{"formula": "Na1 Ni1 O3", "sg": "P2/m", "xc": "r²SCAN+U", "net magnetic moment [μB per atom]": 0.2}
{"formula": "CaLuIr4B4", "sg": "F222", "xc": "DFT (r2SCAN)", "net magnetic moment [μB per atom]": 0.0}
{"formula": "Cs2 La1 Na1 P2", "sg": "P4₂/nmc", "xc": "DFT (r2SCAN)", "net magnetic moment [μB per atom]": 0.0}
{"formula": "Ag1 Br3 K1", "sg": "C2/m", "xc": "r²SCAN+rVV10", "net magnetic moment [μB per atom]": 0.0}
{"formula": "B1 C2 Sc2", "sg": "I4/mmm", "xc": "DFT (PBE)", "net magnetic moment [μB per atom]": 0.0}
{"formula": "SrNi2", "sg": "P63/mmc", "xc": "DFT (r2SCAN)", "net magnetic moment [μB per atom]": 0.2}
{"formula": "Na2Mg2BiSb", "sg": "P4mm", "xc": "rev-vdW-DF2", "net magnetic moment [μB per atom]": 0.0}
{"formula": "Gd5Cr3O12", "sg": "P-1", "xc": "r²SCAN+U", "net magnetic moment [μB per atom]": 0.2}
{"formula": "Ag3 Cs1 Te2", "sg": "P-3m1", "xc": "HSEsol", "net magnetic moment [μB per atom]": 0.0}
{"formula": "Sr2ZnN2", "sg": "I4/mmm", "xc": "DFT (PBE)", "net magnetic moment [μB per atom]": 0.0}
{"formula": "Ba3 Cl2 O5 Tb2", "sg": "I4/mmm", "xc": "r²SCAN+rVV10", "remark": "4f moments left out", "net magnetic moment [μB per atom]": 0.0}
{"formula": "NbCo4Al3Ge", "sg": "R3m", "xc": "DFT (r2SCAN)", "net magnetic moment [μB per atom]": 0.0}
{"formula": "NiMnRh2O6", "sg": "R3", "xc": "r²SCAN+U", "net magnetic moment [μB per atom]": 0.1}
{"formula": "Ba1 F2 O5 Ta2", "sg": "I4/mmm", "xc": "r²SCAN+rVV10", "net magnetic moment [μB per atom]": 0.0}
{"formula": "FeBrCl2", "sg": "C2/m", "xc": "r²SCAN+U", "net magnetic moment [μB per atom]": 0.0}
{"formula": "sodium scandium tetrafluoride", "sg": "P2/c", "xc": "DFT (r2SCAN)", "net magnetic moment [μB per atom]": 0.0}
{"formula": "B1 C2 Li1", "sg": "Cmmm", "xc": "DFT (r2SCAN)", "net magnetic moment [μB per atom]": 0.0}
{"formula": "Cd1 F4 Tl2", "sg": "C2/m", "xc": "DFT (r2SCAN)", "net magnetic moment [μB per atom]": 0.0}
{"formula": "Au1 Pa1 Zn1", "sg": "P6₃/mmc", "xc": "DFT (r2SCAN)", "remark": "the magnetic order is undecided", "net magnetic moment [μB per atom]": 0.4}
{"formula": "O9 Sr4 Ta2", "sg": "P-3m1", "xc": "DFT (PBE)", "net magnetic moment [μB per atom]": 0.0}
{"formula": "I10 La6 Os1", "sg": "P-1", "xc": "DFT (PBE)", "net magnetic moment [μB per atom]": 0.0}
{"formula": "Cl5 Cs6 F7 Fe2", "sg": "P4/mmm", "xc": "r²SCAN+U+rVV10", "net magnetic moment [μB per atom]": 0.0}
{"formula": "N1 Si1 Th3", "sg": "Cmcm", "xc": "DFT (r2SCAN)", "net magnetic moment [μB per atom]": 0.0}
{"formula": "BaMn2(PO4)2", "sg": "R-3", "xc": "r²SCAN+U", "net magnetic moment [μB per atom]": 0.0}
{"formula": "Ga2 Os1 Sc1", "sg": "Pm-3m", "xc": "DFT (r2SCAN)", "net magnetic moment [μB per atom]": 0.2}
{"formula": "Ga1 Sn1 V6", "sg": "Pmna", "xc": "DFT (PBE)", "net magnetic moment [μB per atom]": 0.0}
{"formula": "lithium ruthenate", "sg": "C2/m", "xc": "DFT (r2SCAN)", "remark": "the magnetic order is undecided", "net magnetic moment [μB per atom]": 0.0}
{"formula": "Ba1 K2 O5 W1", "sg": "P4/n", "xc": "DFT (PBE)", "net magnetic moment [μB per atom]": 0.0}
{"formula": "potassium oxide", "sg": "Fd-3m", "xc": "hybrid DFT (HSE06)", "net magnetic moment [μB per atom]": 0.0}
{"formula": "O13 Sb6", "sg": "Cm", "xc": "DFT (PBE)", "net magnetic moment [μB per atom]": 0.0}
{"formula": "Ag2 Pd5 Sn2 Zn1", "sg": "C2/m", "xc": "DFT (r2SCAN)", "net magnetic moment [μB per atom]": 0.0}
{"formula": "Au2 Hf2 In1", "sg": "P4₂/mnm", "xc": "DFT (r2SCAN)", "net magnetic moment [μB per atom]": 0.0}